Calculated properties

crystal & symmetry & system & theory & remark & result & lab value \\
\hline
As4S5 & P21/m & scheme: MBD, parts: molecules & HSE06+MBD (on r2SCAN+rVV10's structures) & - & HSE06+MBD lattice energy 102.0 kJ/mol & - \\
α-BFO & - & - & r2SCAN+U & - & calculated direct band gap 2.70 eV & - \\
ilmenite-type MgSnO3 & R-3 & - & DFT-r2SCAN & - & calculated band gap 3.53 eV & MgSnO3 (phase not stated): optical gap 3.38 eV (film, direct allowed, spray-deposited from 1:1 Mg:Sn solution, annealed at 500 C, Tauc plot) \\
Fe$_5$Li$_5$O$_{12}$Ti$_2$ & No. 1 & - & DFT-r2SCAN & - & site magnetic moment (max.) 3.69 μB; magnetisation μ$_{0M}$ 0.16 T; magnetic energy difference ΔE = E$_{other}$ − E$_{FM}$ (lowest-energy other order) -15 meV per magnetic atom & - \\
BaGaN$_7$O$_2$Si$_5$ & No. 1 & - & DFT-r2SCAN & - & ρ$_{calc}$ 4.00 g cm⁻³; energy relative to competing phases 16 meV/atom; E$_{coh}$ per atom 5.84 eV/atom & - \\
GdMgPd & No. 189 & - & DFT-r2SCAN & the magnetic order is undecided & site magnetic moment (max.) 7.19 μB; magnetisation μ$_{0M}$ 1.34 T; absolute DOS spin polarization at E$_F$ 19 %; magnetic energy difference ΔE = E$_{other}$ − E$_{FM}$ (lowest-energy other order) 3 meV per magnetic atom & - \\
Ca$_2$Ni$_3$O$_8$ & No. 12 & - & G0W0 from r2SCAN & - & offset of the lowest direct bandgap above the fundamental bandgap in one-shot GW before excitonic corrections 0.08 eV & - \\
TmNiSn & Pnma & (100) surface, no spin & r2SCAN+rVV10 & - & γ$_{surf}$ 1.66 J/m^2 & - \\